near-interface Ge dangling-bond defect in GeO2/Ge(001) (three Ge neighbors) after substitution of N for the undercoordinated atom, at a depth of 1.5 Å in the Ge from interface 2 | HISS (remark: one site in one model; not checked against measurements) | passivation reaction energy (negative if exothermic) exchanging atoms with N2 molecules and Ge (Fermi level at mid-gap of Ge): -0.01 eV